Simulation summary

HSE06 hybrid DFT predicts that Ba on Hf's site next to interstitial Cu in monoclinic HfO2 [P21/c] (charge 0, spin 1/2, about C1 symmetry, nucleus: O with 1 Cu at 1.91 Å, 2 Hf at 2.11 to 2.13 Å and 1 Ba at 2.55 Å, 1.91 Å from the atom with the most spin) has a ¹⁷O A_iso of -28.9 MHz, an electron–nuclear dipolar coupling constant T for ¹⁷O (A∥ = A_iso + 2T) of -16.6 MHz, a ¹⁷O quadrupolar coupling constant C_Q of 4.92 MHz, a quadrupole asymmetry parameter of 0.81, a local spin population from Voronoi analysis of 0.092 electrons and a s-orbital spin population in the atom's PAW sphere of 0.004 electrons. HSE06 hybrid DFT gives the point defect Mn(Hf) in zircon-type HfO4Si (charge -2, spin 5/2, about D2d symmetry, nucleus: O with 1 Si at 1.63 Å and 2 Hf at 2.07 to 2.33 Å, 4.57 Å from the atom with the most spin, mean of 4 alike) a ¹⁷O A_iso of -0.39 MHz, an electron–nuclear dipolar coupling constant T for ¹⁷O (A∥ = A_iso + 2T) of -0.14 MHz, a ¹⁷O quadrupolar coupling constant C_Q of -2.85 MHz, a quadrupole asymmetry parameter of 0.68, a local spin population from Voronoi analysis of 0.002 electrons and a p contribution to the site's PAW-sphere spin magnetisation of 0.001 electrons. r2SCAN on HSE06 geometries predicts that the point defect Tc(Zr) in baddeleyite (O2Zr) (charge 0, spin 3/2, about C1 symmetry, nucleus: O with 1 Tc at 2.12 Å and 3 Zr at 2.16 to 2.29 Å, 2.12 Å from the atom with the most spin) (remark: in a test radical the isotropic part was over 25% off the all-electron value) has a ¹⁷O A_iso of -5.47 MHz and an electron–nuclear dipolar coupling constant T for ¹⁷O (A∥ = A_iso + 2T) of 1.83 MHz. DD-PBE0 on HSE06 geometries predicts that the (Mg(In)–Ga(In)) defect complex in c-In2O3 (charge 0, spin 1/2, on the In site with 6 O at a mean 2.18 Å and the In site with 6 O at a mean 2.19 Å, about C1 symmetry, nucleus: O with 1 Ga at 2.15 Å, 1 Mg at 2.15 Å and 1 In at 2.33 Å, with the most spin) (remark: a lower, rearranged state exists) has a ¹⁷O A_iso of -47.5 MHz, an electron–nuclear dipolar coupling constant T for ¹⁷O (A∥ = A_iso + 2T) of -114 MHz, a ¹⁷O quadrupolar coupling constant C_Q of -13.0 MHz and a local spin population from Voronoi analysis of 0.764 electrons.